Compound	Method	Remark	Thermochemical threshold E<sub>th</sub>(0 K) [eV]
gas-phase dissociative ionization e⁻ + SiHMe3 → SiMe3 + H⁺ + 2 e⁻	B2GP-PLYP-D3(BJ)//ωB97X-D3(BJ)	not checked against measurements	17.49
dissociative ionization of gas-phase RuHF<sub>3</sub> by electron impact to give RuHF<sub>2</sub>⁺ + F + 2e⁻	CCSD(T)//ωB97X-D3(BJ)	not checked against measurements; a ground state's spin is unsure	13.76